{"formula": "non-crystalline In–Ga–Zn oxide with [In]:[Ga]:[Zn] = 1:3:6", "case": "Ga atom (neighbours O at 1.82, 1.83, 1.85 and 1.87 Å; nearest metal Zn at 3.05 Å), defect-free quenched configuration #6", "xc": "HSE06 ΔSCF on r2SCAN geometries", "remark": "not checked against measurements; a learned potential made the glass", "core-level Ga 2p binding-energy shift (relative to its element's mean in the defect-free film) [eV]": -0.30}
{"formula": "amorphous Al2O3 film on amorphous InGaZnO4", "case": "Ga atom (bonded to 3 O at 1.78 to 1.89 Å and 1 N at 1.96 Å; bonded to the added N; 4.2 Å into the amorphous InGaZnO4 from the interface) at an O vacancy with added N (charge +4; spin moment 1 μB; 3.4 Å into the amorphous InGaZnO4 from the interface) in a stack", "xc": "HSE06 ΔSCF", "remark": "atoms' shifts narrowly missed their lab check; one small model of the interface; the mean of any spin-split line; includes a wider rearrangement of the stack; an unsure alignment; atoms move off their sites; the defect has rebonded away from its first site", "core-level Ga 2p binding-energy shift (relative to the mean line inside the amorphous InGaZnO4 without the defect) [eV]": 0.81}
{"formula": "non-crystalline In–Ga–Zn oxide with [In]:[Ga]:[Zn] = 4:1:1", "case": "Ga atom (with a share of the trapped electrons; neighbours O at 1.85, 1.86 and 1.94 Å; nearest metal In at 2.70 Å; 1.84 Å from the defect) at an O vacancy holding one H (charge -1; as H on metal; the missing O was bonded to 2 In, 1 Ga and 1 Zn; nearest metals In at 1.7 Å, Ga at 1.8 Å, Zn at 2.3 Å, In at 2.5 Å and Zn at 3.8 Å)", "xc": "LAK ΔSCF on r2SCAN geometries", "remark": "not checked against measurements; a learned potential made the glass; metals trap two of the electrons, and in HSE06 such forms are almost never as stable as charge +1; without the cell's charged background, about 0.2 eV higher per unit of positive charge", "core-level Ga 2p binding-energy shift (relative to its element's mean in the defect-free film) [eV]": -0.34}
{"formula": "amorphous In-Ga-Zn oxide (In:Ga:Zn = 1:4:1)", "case": "Ga atom (neighbours O at 1.83, 1.84, 1.85 and 1.89 Å; nearest metal Zn at 3.24 Å), defect-free, quenched sample 3", "xc": "HSE06 ΔSCF on r2SCAN geometries", "remark": "not checked against measurements; a learned potential made the glass", "core-level Ga 2p binding-energy shift (relative to its element's mean in the defect-free film) [eV]": -0.01}
{"formula": "amorphous oxide of Ga and Zn in the atomic ratio 5:1", "case": "Ga atom (with a share of the trapped electrons; neighbours O at 1.86, 1.93 and 1.94 Å; nearest metal Ga at 2.51 Å; 2.6 Å from the defect) at interstitial H (charge -1; as a hydroxyl; nearest metals Zn at 2.5 Å, Ga at 2.5 Å, Ga at 2.5 Å, Ga at 2.6 Å and Ga at 2.8 Å)", "xc": "LAK ΔSCF on r2SCAN geometries", "remark": "not checked against measurements; a learned potential made the glass; metals trap two of the electrons; includes a lasting rearrangement of the glass; without the cell's charged background, about 0.2 eV higher per unit of positive charge", "core-level Ga 2p binding-energy shift (relative to its element's mean in the defect-free film) [eV]": -0.18}
{"formula": "amorphous oxide of In and Ga in the atomic ratio 1:2", "case": "Ga atom (with a share of the trapped electrons; neighbours O at 1.86, 1.93 and 2.12 Å; nearest metal In at 2.74 Å; 1.73 Å from the defect) at an O vacancy holding one H (charge -1; as H on metal; the missing O was bonded to 1 In and 2 Ga; nearest metals Ga at 1.7 Å, Ga at 1.9 Å, In at 2.2 Å, In at 3.2 Å and Ga at 3.5 Å)", "xc": "r2SCAN ΔSCF", "remark": "not checked against measurements; a learned potential made the glass; the structure isn't a minimum in HSE06; metals trap two of the electrons, and in HSE06 such forms are almost never as stable as charge +1; without the cell's charged background, about 0.2 eV higher per unit of positive charge", "core-level Ga 2p binding-energy shift (relative to its element's mean in the defect-free film) [eV]": -0.27}
{"formula": "amorphous Ga-Zn oxide (Ga:Zn = 2:1)", "case": "Ga atom (with a share of the trapped electrons; neighbours O at 1.86, 1.88 and 2.03 Å; nearest metal Ga at 2.72 Å; 1.51 Å from the defect) at an O vacancy (charge 0; the missing O was bonded to 2 Ga and 1 Zn; nearest metals Ga at 1.5 Å, Ga at 1.7 Å, Zn at 2.6 Å, Zn at 3.2 Å and Ga at 3.6 Å)", "xc": "HSE06 ΔSCF on r2SCAN geometries", "remark": "not checked against measurements; a learned potential made the glass", "core-level Ga 2p binding-energy shift (relative to its element's mean in the defect-free film) [eV]": -0.15}
{"formula": "amorphous oxide of In and Ga in the atomic ratio 1:5", "case": "Ga atom (with a share of the trapped electrons; neighbours O at 1.95, 1.97 and 2.00 Å; H at 1.77 Å; nearest metal Ga at 2.52 Å; 1.34 Å from the defect) at an O vacancy holding one H (charge -1; as H on metal; the missing O was bonded to 1 In and 2 Ga; nearest metals Ga at 1.3 Å, Ga at 2.0 Å, In at 2.2 Å, Ga at 3.5 Å and Ga at 3.6 Å)", "xc": "LAK ΔSCF on r2SCAN geometries", "remark": "not checked against measurements; a learned potential made the glass; metals trap two of the electrons, and in HSE06 such forms are almost never as stable as charge +1; without the cell's charged background, about 0.2 eV higher per unit of positive charge", "core-level Ga 2p binding-energy shift (relative to its element's mean in the defect-free film) [eV]": -0.80}
{"formula": "beta-Ga2O3", "case": "pair made of a Ga vacancy and a S atom occupying an O lattice site (V_Ga–S_O), charge -3, on the Ga site with 4 O at 1.84 to 1.87 Å, the Ga site with 4 O at 1.84 to 1.87 Å, the Ga site with 4 O at 1.84 to 1.87 Å and the O site with 3 Ga at 1.84 to 1.94 Å, atom: Ga with 5 O at 1.95 to 2.12 Å and 1 S at 2.23 Å, 2.2 Å from the defect", "xc": "PBEsol ΔSCF on r2SCAN geometries", "remark": "such values missed their lab check, which had only other elements", "core-level Ga 2p binding-energy shift (relative to the same site in the perfect crystal) [eV]": -0.93, "core-level Ga 2p binding-energy shift (relative to the mean over Ga's sites in the perfect crystal) [eV]": -1.00}
{"formula": "pseudomorphic Al0.25Ga0.75As on GaAs(001)", "case": "Ga atom (bonded to 1 H at 1.89 Å and 3 As at 2.40 to 2.41 Å; bonded to the added H; 6.7 Å into the Al0.25Ga0.75As from the interface) at interstitial H (charge +1; 5.6 Å into the Al0.25Ga0.75As from the interface) in a stack", "xc": "HSE06 ΔSCF", "remark": "atoms' shifts narrowly missed their lab check; one small model of the interface; the alloy is an ordered stand-in", "core-level Ga 2p binding-energy shift (relative to the same atom without the defect) [eV]": 0.81}
{"formula": "amorphous SiO2 film on amorphous InGaZnO4", "case": "Ga atom (bonded to 3 O at 1.85 to 1.94 Å and 2 Zn at 2.74 to 2.79 Å; 1.6 Å from the defect's centre; 2.8 Å into the amorphous InGaZnO4 from the interface) at an O vacancy (charge 0; 2.2 Å into the amorphous InGaZnO4 from the interface) in a stack", "xc": "r2SCAN ΔSCF on HSE06 geometries", "remark": "atoms' shifts narrowly missed their lab check; one small model of the interface", "core-level Ga 2p binding-energy shift (relative to the same atom without the defect) [eV]": 0.01}
{"formula": "amorphous Ga-Zn oxide (Ga:Zn = 1:1)", "case": "Ga atom (with a share of the trapped electrons; neighbours O at 1.86, 1.91 and 1.93 Å; nearest metal Zn at 2.43 Å; 1.45 Å from the defect) at an O vacancy (charge 0; the missing O was bonded to 1 Ga and 2 Zn; nearest metals Ga at 1.4 Å, Zn at 1.5 Å, Zn at 1.8 Å, Ga at 3.3 Å and Ga at 3.4 Å)", "xc": "HSE06 ΔSCF on r2SCAN geometries", "remark": "not checked against measurements; a learned potential made the glass", "core-level Ga 2p binding-energy shift (relative to its element's mean in the defect-free film) [eV]": -0.02}
{"formula": "amorphous In-Ga-Zn oxide (In:Ga:Zn = 2:3:1)", "case": "Ga atom (neighbours O at 1.82, 1.82, 1.85 and 1.88 Å; nearest metal Zn at 2.95 Å; 2.29 Å from the defect) at interstitial H (charge +1; as a hydroxyl; nearest metals Ga at 2.3 Å, Ga at 2.5 Å, Ga at 2.5 Å, Ga at 2.9 Å and Zn at 3.0 Å)", "xc": "r2SCAN ΔSCF", "remark": "not checked against measurements; a learned potential made the glass; includes a lasting rearrangement of the glass; without the cell's charged background, about 0.2 eV higher per unit of positive charge", "core-level Ga 2p binding-energy shift (relative to its element's mean in the defect-free film) [eV]": 0.57}
{"formula": "non-crystalline In–Ga–Zn oxide with [In]:[Ga]:[Zn] = 4:2:3", "case": "Ga atom (neighbours O at 1.84 and 1.88 Å; H at 1.56 and 1.67 Å; nearest metal Zn at 2.93 Å; 1.55 Å from the defect) at an O vacancy holding two H (charge 0; as two H on metals; the missing O was bonded to 1 In, 1 Ga and 2 Zn; nearest metals Ga at 1.6 Å, Zn at 1.9 Å, In at 2.5 Å, Zn at 2.7 Å and Zn at 3.4 Å)", "xc": "LAK ΔSCF on r2SCAN geometries", "remark": "not checked against measurements; a learned potential made the glass", "core-level Ga 2p binding-energy shift (relative to its element's mean in the defect-free film) [eV]": -0.08}
{"formula": "GaAs", "case": "pair made of a Zn atom occupying a Ga lattice site and a Ga-on-As antisite (Zn_Ga–Ga_As), charge -1, atom: Ga with 3 Ga at 2.38 Å and 1 Zn at 3.07 Å, part of the defect", "xc": "HSE06 ΔSCF on r2SCAN geometries", "remark": "such values missed their lab check, which had only other elements; one k-point can split like atoms by about 0.3 eV", "core-level Ga 2p binding-energy shift (relative to the perfect crystal) [eV]": -0.98}
{"formula": "Al2SiO5/GaN(0001) interface", "case": "Ga atom (bonded to 3 N at 1.87 to 1.89 Å; 0.0 Å from the defect's centre; 1.2 Å into the GaN from the interface at the Ga face (0001) of GaN) at a Ga dangling bond (backed by three N) (charge +1; 1.2 Å into the GaN from the interface at the Ga face (0001) of GaN) in a stack", "xc": "r2SCAN ΔSCF on HSE06 geometries", "remark": "atoms' shifts narrowly missed their lab check; one small model of the interface", "core-level Ga 2p binding-energy shift (relative to the mean line inside the GaN without the defect) [eV]": 1.47}